crystal, case, theory, remark, result
rhombohedral perovskite AlLaO₃, "tin-on-aluminum substitution, total magnetic moment 1 μB for q = 0 and 0 μB for q = -1", DD-r2SCAN, one charge is never the lowest (negative U), "ΔQ (0/-1) 3.10 amu^½ Å; max. atomic displacement, 0/-1 0.30 angstrom"
"layered hexagonal phase of GaN containing magnesium at 16.7% and tantalum at 8.33% of the cation sites, constrained to stay flat", "zero stress, one Ga₃₆Mg₈Ta₄N₄₈ special quasirandom structure (SQS)", HSE06 on r2SCAN+rVV10 geometries, not checked against measurements, valence band offset relative to the wurtzite phase (anion-aligned) 0.41 eV; CBM relative to wurtzite CBM (aligned at the anions) -0.30 eV
pristine Ru(0001), "band of the bend of CH bonded to two C and Ru (mixed with the C-C stretch of CH bonded to two C and Ru; the 3rd highest in wavenumber of 7 such; one mode per cell) at the reacting site after the step C5H5* → C5H4* + H* (earlier: Cp is adsorbed alone), simulation cell of 1.0 nm²", r2SCAN+rVV10, the product may have lower forms, portion of the band attributable to the stated motion 77 %
amorphous indium gallium zinc oxide with an atomic ratio of In:Ga:Zn = 1:1:4, "O atom (of a hydroxyl; neighbours Zn at 2.04 Å (which has 4 O), Zn at 2.16 Å (6 O), Zn at 2.19 Å (4 O); H at 0.964 Å; 0.96 Å from the defect) at interstitial H (charge -1; as a hydroxyl; nearest metals Zn at 2.5 Å, Zn at 2.7 Å, Zn at 2.8 Å, Zn at 2.8 Å and Ga at 3.0 Å)", LAK on r2SCAN geometries, "such values missed their lab check; a learned potential made the glass; metals trap two of the electrons, and in HSE06 such forms are almost never as stable as charge +1", NQCC C_Q for ¹⁷O -8.04 MHz; asymmetry ηQ of the quadrupole coupling tensor 0.41
lone Fe adatom on stepped Ir(111) at the B step (triangular microfacet), -, transition-state theory on PBEsol with r2SCAN+rVV10's prefactor, the same calculation in r2SCAN+rVV10 missed its lab check on barriers, adatom jump rate per path on the terrace at 25 °C 6e+07 s⁻¹; adatom jump rate per path on the terrace at 100 °C 5.2e+08 s⁻¹; adatom jump rate per path on the terrace at 250 °C 6.2e+09 s⁻¹; adatom jump rate per path on the terrace at 400 °C 2.5e+10 s⁻¹
H interstitial near the interface of pseudomorphic Al₀.₅Ga₀.₅N with GaN(0001), "2.4 Å into the Al0.5Ga0.5N from interface 1, the Ga face, (0001), of GaN against Al0.5Ga0.5N, bonded to 1 N at charge +1, bonded to 1 Al + 2 Ga at charge -1, Fermi level at the VBM of GaN, against H2 molecules", HISS, one site in one model; not checked against measurements, E_f (q = +1) -1.05 eV; E_f (q = 0) 3.10 eV; E_f (q = -1) 5.35 eV
an O vacancy near the interface of orthorhombic Hf0.5Zr0.5O2(100) on amorphous Al2O3, "4.2 Å into the amorphous Al2O3 from interface 1, at a site bonded to 3 Al", HSE, one site in one model; a metastable level; not converged with the cell's size; a lower structure may be missing; this method missed its lab check; includes rebonding, "Franck–Condon level for the +2 → +1 charge change, measured up from the VBM of orthorhombic Hf₀.₅Zr₀.₅O₂ 5.59 eV; E(q = +1, geometry of q = +2) − E(q = +1, relaxed geometry) 1.76 eV; Franck–Condon level for the +1 → +2 charge change, measured up from the VBM of orthorhombic Hf₀.₅Zr₀.₅O₂ 1.42 eV; E(q = +2, geometry of q = +1) − E(q = +2, relaxed geometry) 2.41 eV; ΔQ (+2/+1) 8.3 amu^½ Å"
"TiN(111), with a full layer of NH in the places of the next N", "F atom (in F3Ti; bonded to Ti; one of 3 alike) of the adsorbed product of the step N-H* + TiF4 → N-TiF3* + HF, coverage 1.08 per nm²", RPBE ΔSCF on r2SCAN+rVV10 geometries, not checked against measurements; an idealized termination; the product may have lower forms, ΔBE(F 1s) vs. F bonded to Ti in TiF₄(g) (adsorbate-free surface work function Φ added) -5.02 eV